## Pd2Ge(10-11) with an In(001) overlayer, fit 2
r2SCAN+rVV10 results
work of separation: 2.23 J m⁻²
minimum interfacial distance: 2.69 angstrom
contact potential: -0.431 eV

## junction between InP and In0.875Ga0.125As0.875P0.125, coherently strained to (001)-oriented InP
HSE06 + SOC results
conduction band offset of the second layer with respect to the first layer: -0.404 eV
valence band offset of the first layer with respect to the second layer: -0.496 eV
calculated bandgap of the first layer: 1.38 eV
calculated bandgap of the second layer: 0.485 eV

## Pmmn Cu3Al(021) on P4/nmm BaZrN2(001)
r2SCAN+rVV10 with HSE06 band edges results
remark: this method failed a lab check: a barrier's change between two metals on one substrate
electron Schottky barrier: 0.274 eV
hole Schottky barrier: 1.71 eV

## F-43m BP(100) on P63/mmc BaAgP(10-10)
r2SCAN+rVV10 results
work of separation: 1.73 J m⁻²
minimum interfacial distance: 2.21 angstrom
interface dipole (ID): 1.73 eV

## ZnIn2Te4(100) with a ZnTe(100) overlayer, fit 2
r2SCAN+rVV10 results
work of separation: 1.25 J m⁻²
minimum interfacial distance: 2.58 angstrom
interface dipole (ID): 0.446 eV

## Mg3Hf on amorphous Al2O3
r2SCAN with HSE06 band edges results
remark: a learned potential made the glass; doubtful
hole Schottky barrier: 4.96 eV

## Fm-3m BaO(100) on P-62m SrP(10-10)
r2SCAN+rVV10 with HSE06 band edges results
valence band offset of the film with respect to the substrate: -2.45 eV
conduction band offset of the film with respect to the substrate: -0.360 eV

## Imma BaAg2(011) on Fm-3m Cu(110), fit 3
r2SCAN+rVV10 results
work of separation: 1.85 J m⁻²
minimum interfacial distance: 2.49 angstrom
contact potential: -2.22 eV